* tetragonal CuCr₄AlTe₈ (space group No. 119), substitutional Cl impurity at the Te site (next to 1 Al and 3 Cr), 1 of 16 replaced: r2SCAN (remark: doubtful: the moment doesn't fit the electron count, so bands are partly filled on this k-mesh) net magnetic moment of the simulation cell (spin only) 24.89 Bohr magnetons, highest spin magnetic moment among all atomic sites 3.383 Bohr magnetons